At the HSE06 hybrid DFT level, S-site Cl (site 3 of 3) in AlTiLa3S7 (P63, hexagonal) (1 in 14) (remark: doubtful: the cells may be in different spin or electronic states, so their differences needn't come from the stated change) shows a density of states within about 0.4 eV of the Fermi energy of 0.025 states/eV per atom. According to SOGGA, ordered TaPtSi0.25Ge0.75 (Cm, monoclinic) has a density of states within about 0.4 eV of the Fermi energy of 0.340 states/eV per atom and a ΔE_mix vs. P21/m TaPtGe and P21/m TaPtSi of 5.160 meV/atom. At the r2SCAN meta-GGA level, a neutral Si vacancy (site 1 of 2) in La8Si5As (I-4) (28-atom cell) shows a density of states within about 0.4 eV of the Fermi energy of 0.783 states/eV per atom. According to DFT (PBEsol), Cs-site K (next to 1 Bi, 4 Cs, 3 Rb and 3 Sb) in Cs4Rb2SbBi (P-6m2, hexagonal) (1 in 16) has a density of states within about 0.4 eV of the Fermi energy of 0.665 states/eV per atom. According to DFT-LDA, S-site Se (next to 6 Y) in Y2SrS3 (P-3m1, trigonal) (1 in 12) has a density of states within about 0.4 eV of the Fermi energy of 0.333 states/eV per atom. According to HSE06 hybrid DFT, Ru-site Cu (next to 1 Co, 4 Ru, 8 Si and 1 W) in CoRu3WSi5 (P4mm, tetragonal) (1 in 12) has a density of states within about 0.4 eV of the Fermi energy of 0.325 states/eV per atom. At the OFR2 level, Ti4Nb4Rh (I4/mmm) shows a density of states within about 0.4 eV of the Fermi energy of 1.350 states/eV per atom. According to DFT (PBEsol), AlIrFeTa (I-4m2, tetragonal) has a density of states within about 0.4 eV of the Fermi energy of 0.425 states/eV per atom and a largest local spin magnetic moment μ_spin of 1.377 μ_B. At the r2SCAN+D3(BJ) level, Nb2Pt2S4TeSe3 (P1) shows a density of states within about 0.4 eV of the Fermi energy of 0.463 states/eV per atom and a ΔE_mix vs. Cm NbPtS2Se2 and Cm NbPtS2Te2 of -7.843 meV/atom. At the MS1 level, Al3Co4Sc (P4/mmm, tetragonal) shows a density of states within about 0.4 eV of the Fermi energy of 0.397 states/eV per atom. At the DFT (PBEsol) level, Si-site Al in RuV5Si2 (P-4m2, tetragonal) (1 in 8) shows a density of states within about 0.4 eV of the Fermi energy of 0.634 states/eV per atom. At the r2SCAN meta-GGA level, GaCu3Mg2 (P63/mmc, hexagonal) shows a density of states within about 0.4 eV of the Fermi energy of 0.260 states/eV per atom. At the OFR2 level, Ni-site Cd in NiPt2Fe (P4/mmm, tetragonal) (25% Cd) shows a density of states within about 0.4 eV of the Fermi energy of 0.810 states/eV per atom, a DOS spin polarization near E_F of -56.90 %, a net μ_spin per cell of 18.12 μ_B and a largest local spin magnetic moment μ_spin of 3.234 μ_B. At the HSE06 hybrid DFT level, a neutral Mo vacancy (site 2 of 3) in Mo3Ta3Hf2C8 (P1, triclinic) (32-atom cell) shows a density of states within about 0.4 eV of the Fermi energy of 0.222 states/eV per atom. At the HSE06 hybrid DFT level, Ge-site Si in La10Ge3As3 (P-62m, hexagonal) (1 in 6) shows a density of states within about 0.4 eV of the Fermi energy of 0.749 states/eV per atom. According to SG4, B10N8AsP (C222, orthorhombic) has a density of states within about 0.4 eV of the Fermi energy of 0.046 states/eV per atom and a ΔE_mix vs. I-4m2 B5N4P and I-4m2 B5N4As of 1.427 meV/atom. According to optPBE-vdW, a neutral Si vacancy (4-fold site) in InAu4Sr2Si3 (P-4m2, tetragonal) (30-atom cell) has a density of states within about 0.4 eV of the Fermi energy of 0.449 states/eV per atom. At the r2SCAN+SOC level, a neutral Sr vacancy in LaSrGe4 (I-4m2, tetragonal) (30-atom cell) shows a density of states within about 0.4 eV of the Fermi energy of 0.305 states/eV per atom. At the DFT (PBEsol) level, Co5Zr (F-43m, cubic) shows a density of states within about 0.4 eV of the Fermi energy of 1.375 states/eV per atom, a DOS spin polarization near E_F of -68.06 % and a largest local spin magnetic moment μ_spin of 1.655 μ_B. According to WC, Al-site Zn (3-fold site) in Al3Pd (P21/m, monoclinic) (1 in 36) has a density of states within about 0.4 eV of the Fermi energy of 0.261 states/eV per atom. According to vdW-DF3-opt1, platinum(IV) sulfide (Pnnm, orthorhombic) has a density of states within about 0.4 eV of the Fermi energy of 0.521 states/eV per atom. According to r2SCAN meta-GGA, AuRb2Br4 (P4/mmm, tetragonal) has a density of states within about 0.4 eV of the Fermi energy of 0.327 states/eV per atom, a G_VRH of 6.53 GPa, a VRH Young's modulus of 16.46 GPa, an elastic stiffness constant C11 of 20.13 GPa, an elastic stiffness constant C12 of 7.01 GPa and an elastic stiffness constant C13 of 7.27 GPa. At the HSE06 hybrid DFT level, AlGa4Ag3Ca2 (P-4m2, tetragonal) shows a density of states within about 0.4 eV of the Fermi energy of 0.355 states/eV per atom. At the DFT (PBEsol) level, Ir6MnTi5 (Immm, orthorhombic) shows a density of states within about 0.4 eV of the Fermi energy of 0.602 states/eV per atom, a DOS spin polarization near E_F of -5.77 % and a largest local spin magnetic moment μ_spin of 2.114 μ_B.